Calculated properties

r2SCAN meta-GGA gives In$_{3}$Mg$_{2}$Sr$_{2}$ in Cmcm, orthorhombic an In–In nearest-neighbor distance of 2.81 Å, a minimum Mg–In interatomic distance of 2.97 Å and a minimum Sr–In interatomic distance of 3.46 Å. r2SCAN meta-GGA gives Ru$_{5}$Si$_{3}$ in P6$_{3}$/mcm, hexagonal a minimum Ru–Si interatomic distance of 2.38 Å. r2SCAN meta-GGA predicts that TiCd$_{6}$O$_{8}$ in Fm$\bar{3}$m, cubic has a minimum Ti–O interatomic distance of 1.99 Å and a minimum Cd–O interatomic distance of 2.33 Å. r2SCAN meta-GGA predicts that Ca$_{2}$Sr$_{2}$BaF$_{10}$ in I4/mmm, tetragonal has a minimum Ca–F interatomic distance of 2.41 Å, a minimum Sr–F interatomic distance of 2.49 Å and a minimum Ba–F interatomic distance of 2.62 Å. r2SCAN+rVV10 predicts that PdNa$_{3}$Br$_{6}$ in R$\bar{3}$, rhombohedral has a minimum Pd–Br interatomic distance of 2.54 Å and a minimum Na–Br interatomic distance of 2.90 Å. r2SCAN meta-GGA gives ZnPtRhTa in I$\bar{4}$m2, tetragonal a minimum Rh–Zn interatomic distance of 2.73 Å, a minimum Ta–Pt interatomic distance of 2.73 Å and a minimum Ta–Rh interatomic distance of 2.73 Å. r2SCAN meta-GGA gives RuLa$_{3}$Ba in C2/m, monoclinic a minimum La–Ru interatomic distance of 2.47 Å and a minimum Ba–La interatomic distance of 4.04 Å. r2SCAN meta-GGA gives PtZnLa$_{2}$O$_{6}$ in C2/m, monoclinic a minimum Pt–O interatomic distance of 2.02 Å, a minimum Zn–O interatomic distance of 2.05 Å and a minimum La–O interatomic distance of 2.38 Å. r2SCAN+U+rVV10 predicts that Cs2KCu2Br6 in C2/m has a minimum Cu–Br interatomic distance of 2.32 Å, a minimum K–Br interatomic distance of 3.17 Å and a minimum Cs–Br interatomic distance of 3.60 Å. r2SCAN meta-GGA predicts that IrNb$_{5}$ in Cmmm, orthorhombic has a minimum Nb–Ir interatomic distance of 2.79 Å and a Nb–Nb nearest-neighbor distance of 2.80 Å. r2SCAN meta-GGA predicts that TaAm$_{2}$YO$_{6}$ in P2$_{1}$/c, monoclinic has a minimum Ta–O interatomic distance of 2.01 Å, a minimum Y–O interatomic distance of 2.25 Å and a minimum Am–O interatomic distance of 2.47 Å. r2SCAN meta-GGA predicts that CdRbCs$_{2}$H$_{5}$ in I4/mcm, tetragonal has a minimum Cd–H interatomic distance of 1.83 Å, a minimum Cs–H interatomic distance of 3.04 Å and a minimum Rb–H interatomic distance of 3.14 Å. r2SCAN meta-GGA predicts that Mn2PtGe in P4/mmm has a minimum Mn–Ge interatomic distance of 2.73 Å and a minimum Mn–Pt interatomic distance of 2.73 Å. r2SCAN+rVV10 predicts that Cu2ZrSe3 in P21/m has a minimum Cu–Se interatomic distance of 2.45 Å and a minimum Zr–Se interatomic distance of 2.52 Å. r2SCAN+rVV10 predicts that PbSrCs$_{2}$Cl$_{6}$ in Fm$\bar{3}$m, cubic has a minimum Sr–Cl interatomic distance of 2.81 Å, a minimum Pb–Cl interatomic distance of 2.82 Å and a minimum Cs–Cl interatomic distance of 3.98 Å. r2SCAN+rVV10 predicts that BiCuHf in Pmma, orthorhombic has a Cu–Cu nearest-neighbor distance of 2.44 Å, a minimum Hf–Cu interatomic distance of 2.71 Å and a minimum Cu–Bi interatomic distance of 2.72 Å.